Compound	Space group	Method	Result
MgSr<sub>7</sub>	P-6m2	PET-OMat-S (machine-learned potential)	G<sub>Hill</sub> 4.75 GPa; E<sub>Hill</sub> 12.59 GPa; largest normal-mode wavenumber at the simulation cell's Brillouin-zone center 108.2 cm⁻¹; alloy formation energy referenced to the P63/mmc phases of strontium and magnesium 40.25 meV per atom; ν<sub>H</sub> 0.326; speed of sound (longitudinal, polycrystalline) 2.636 km s⁻¹
monoclinic In<sub>4</sub>AlGaAs<sub>6</sub>	Cm, #8	PBEsol	G<sub>Hill</sub> 29.97 GPa; E<sub>Hill</sub> 76.97 GPa; largest normal-mode wavenumber at the simulation cell's Brillouin-zone center 339.3 cm⁻¹; ΔE<sub>mix</sub> vs. Cm In<sub>2</sub>GaAs<sub>3</sub> and Cm In<sub>2</sub>AlAs<sub>3</sub> 0.723 meV per atom; ν<sub>H</sub> 0.284; Vickers hardness predicted by an empirical model 4.526 GPa